Simulation summary

According to HSE06 ΔSCF, a Si atom (bonded to 3 Si at 2.35 to 2.38 Å; 0.0 Å from the defect's centre; 0.4 Å into the Si from the Si/SiO2 interface at the channel's upper face) at a Si dangling bond (backed by three Si) (charge -1; 0.4 Å into the Si from the Si/SiO2 interface at the channel's upper face) in a stack of HfO2/SiO2 on Si(001) (model 2) (remark: atoms' shifts narrowly missed their lab check; one small model of the interface; the frozen core made Si's shifts 12% too large in test molecules) has a ΔE_B(Si 2p) referenced to the mean E_B inside the Si without the defect of -1.38 eV.

At the PBEsol ΔSCF on HSE06 geometries level, a Si atom (bonded to 4 O at 1.60 to 1.61 Å; 4.0 Å into the amorphous SiO2 from the interface) in a stack of structural model 2 of SiO₂ on (001)-oriented Si (remark: atoms' shifts narrowly missed their lab check; one small model of the interface; the frozen core made Si's shifts 12% too large in test molecules; includes this model's interface dipole) shows a Si 2p binding energy shift relative to the average inside the Si layer of 3.60 eV, an initial-state component of the Si 2p chemical shift from the mean peak position inside the silicon of 1.26 eV and a final-state screening component of the Si 2p XPS shift from the mean line in the bulk-like region of the Si of 2.34 eV.